Calculated properties

| formula | space group | system | functional | remark | theoretical energy gap [eV] | experiment |
|---|---|---|---|---|---|---|
| Cu2HfP2 | C2/m, monoclinic | - | DFT-r2SCAN | - | 0.00 | - |
| Mn2Co4Ga2C | - | (101) film, approximately 8 Å thick, indexed in the ordered unit cell, with Rh on the outermost Co sites | DFT-HSE06 | - | 0.00 | - |
| Fe2CoPt2Ni | P4mm | (110) surface, 3.7 Å film | DFT-PBEsol | - | 0.00 | - |
| Ge6SiC | Cm | (010) surface, 9.4 Å film | optB88-vdW | doubtful: the gap is so narrow that the bands may be crossed or inverted | 0.04 | - |
| Pb4SnSSe4 | I4/m | (100) surface, 4.8 Å film | DFT (LDA) | - | 0.24 | - |
| TaRh2Al | - | (110) film, approx. thickness 10 Å, Ga instead of the outermost Al | DFT-HSE06 | - | 0.00 | - |
| Ag7Sn3 | C2/m, monoclinic | - | DFT-HSE06 | - | 0.00 | - |
| NbNi2 | I4/mmm, tetragonal | - | DFT-PBEsol | - | 0.00 | - |
| Hf2SnS5Se | Cm, monoclinic | - | rVV10 | - | 0.36 | - |
| AcOBr | P4/nmm | (100) surface, 4.3 Å film | HSE12 | - | 5.68 | - |
| (100) Y4ScS4 surface | I4/m, tetragonal | film 8.4 angstroms in thickness | DFT-r2SCAN | - | 0.00 | - |
| K2LiScCl6 | I4/m, tetragonal | - | DFT-HSE06 | - | 5.51 | - |
| Fe | P6/mmm, hexagonal | - | DFT-HSE06 | - | 0.00 | Fe (Im-3m): band gap 0 eV (a metal, no gap) |
| Mg2Pb3S4Se | R-3m | (11-20) surface, 8.0 Å film | HSEsol | doubtful: the cells may differ in a second way, such as a distortion that only some of them made, so their differences needn't come from the stated change | 2.36 | - |
| Ba2Cu2O3 | - | (100) film, about 13 Å thick (on the ordered crystal's own axes) | DFT (LDA) | - | 1.73 | - |
| Nb5Mo4 | I4/mmm | (100) surface, 14.4 Å film | HSE03 | - | 0.00 | - |
| (100) Cu2AlTeSe2 surface | Cmc21, orthorhombic | film 17.7 angstroms in thickness | DFT-HSE06 | - | 0.00 | - |
| (10-11) Co3Si2 surface | P-3m1, trigonal | film 8.0 angstroms in thickness | DFT-PBEsol | - | 0.00 | - |
| (10-10) CsInBr3 surface | R-3, rhombohedral | film 7.0 angstroms in thickness | DFT-PBEsol | - | 1.28 | - |
| MoCu | P4/mmm | (110) surface, 9.1 Å film | DFT-HSE06 | - | 0.00 | - |
| Ba2Pt2Ga3Pb | P1, triclinic | - | DFT-PBEsol | - | 0.00 | - |
| (010) LaCoAl surface | C2/m, monoclinic | film 6.6 angstroms in thickness | DFT-r2SCAN | - | 0.00 | - |
| Fr3KBr2Cl2 | Cmmm, orthorhombic | - | DD-RSH-CAM | - | 7.11 | - |
| Ba4CrCuF12 | C2/m, monoclinic | - | DFT-r2SCAN | - | 1.70 | - |
| (001) HfPtPd2 surface | Cmcm, orthorhombic | film 9.2 angstroms in thickness | HSE12s | - | 0.00 | - |
| (11-20) LiBaBi surface | P63/mmc, hexagonal | film 7.5 angstroms in thickness | DFT-HSE06 | - | 0.44 | - |
| Ta2Ti5WMo4 | I4/mmm | - | DFT-HSE06 | - | 0.00 | - |
| (001) ordered Sn0.25Ge0.75 surface | Cmcm, orthorhombic | slab thickness 4.2 Å, H-passivated | DFT-PBEsol | - | 1.60 | - |
| Sr4TaSbN2O6 | Amm2 | - | DFT (LDA) | - | 2.53 | - |
| LaRhAgGa2 | P4/nmm | - | DFT-HSE06 | - | 0.00 | - |
| PbSnSe2 | Cmmm | (100) surface, 10.6 Å film | HISS | - | 0.00 | - |
| Rb2SnZn2Te4 | C2/m, monoclinic | - | HISS+SOC | - | 1.12 | - |